We ran DFT (r2SCAN) on Sc6IrAg5 in Immm, No. 71 and found that its elastic constant (C11) is 149 GPa, its elastic constant (C12) is 82.1 GPa, its elastic constant (C13) is 65.9 GPa, its elastic constant (C22) is 123 GPa, its elastic constant (C23) is 84.2 GPa and its elastic constant (C33) is 147 GPa. When Sr2Ir5Ga4 in Fmmm, No. 69 is calculated with DFT (r2SCAN), the elastic constant (C11) is 231 GPa, the elastic constant (C12) is 70.2 GPa, the elastic constant (C13) is 119 GPa, the elastic constant (C22) is 163 GPa, the elastic constant (C23) is 98.7 GPa and the elastic constant (C33) is 206 GPa. When BaAg2Au2 in I4/mmm is calculated with DFT (r2SCAN), the elastic constant (C11) is 76.7 GPa, the elastic constant (C12) is 47.0 GPa, the elastic constant (C13) is 64.4 GPa, the elastic constant (C33) is 96.5 GPa, the elastic constant (C44) is 17.2 GPa and the elastic constant (C66) is 17.8 GPa. When V3C in Pmmn, No. 59 is calculated with DFT (r2SCAN), the elastic constant (C11) is 407 GPa, the elastic constant (C12) is 136 GPa, the elastic constant (C13) is 143 GPa, the elastic constant (C22) is 374 GPa, the elastic constant (C23) is 122 GPa and the elastic constant (C33) is 396 GPa. We ran DFT (r2SCAN) on BaAu in Pnma, No. 62 and found that its elastic constant (C11) is 48.3 GPa, its elastic constant (C12) is 33.2 GPa, its elastic constant (C13) is 18.8 GPa, its elastic constant (C22) is 49.5 GPa, its elastic constant (C23) is 30.7 GPa and its elastic constant (C33) is 48.4 GPa. We ran DFT (r2SCAN) on zinc oxide (ZnO) in Pbca, No. 61 and found that its elastic constant (C11) is 142 GPa, its elastic constant (C12) is 109 GPa, its elastic constant (C13) is 113 GPa, its elastic constant (C22) is 187 GPa, its elastic constant (C23) is 137 GPa and its elastic constant (C33) is 228 GPa. When Zr4Ni in P-1, No. 2 is calculated with DFT (r2SCAN), the elastic constant (C44) is 30.5 GPa, the elastic constant (C55) is 26.9 GPa, the elastic constant (C66) is 28.8 GPa, the elastic constant (C14) is 1.2 GPa, the elastic constant (C15) is -0.6 GPa and the elastic constant (C16) is -4.8 GPa. We ran r2SCAN+U on KCoPO4·H2O in Pc and found that its elastic constant (C11) is 102 GPa, its elastic constant (C12) is 32.7 GPa, its elastic constant (C13) is 30.1 GPa, its elastic constant (C22) is 77.3 GPa, its elastic constant (C23) is 25.4 GPa and its elastic constant (C33) is 133 GPa. When pyrite-type cadmium peroxide is calculated with DFT (r2SCAN), the elastic constant (C11) is 188 GPa, the elastic constant (C12) is 95.6 GPa and the elastic constant (C44) is 35.3 GPa. When CaY2Ni4Ga2 in C2/m, No. 12 is calculated with DFT (r2SCAN), the elastic constant (C11) is 121 GPa, the elastic constant (C12) is 64.2 GPa, the elastic constant (C13) is 64.2 GPa, the elastic constant (C22) is 171 GPa, the elastic constant (C23) is 80.8 GPa and the elastic constant (C33) is 148 GPa. We ran DFT (r2SCAN) on V3B4 in Immm, No. 71 and found that its elastic constant (C44) is 239 GPa, its elastic constant (C55) is 246 GPa and its elastic constant (C66) is 279 GPa. We ran DFT (r2SCAN) on CoIr2Te6 in C2/m and found that its elastic constant (C44) is 42.7 GPa, its elastic constant (C55) is 64.6 GPa, its elastic constant (C66) is 43.9 GPa, its elastic constant (C15) is -19.6 GPa, its elastic constant (C25) is 10.1 GPa and its elastic constant (C35) is -12.8 GPa.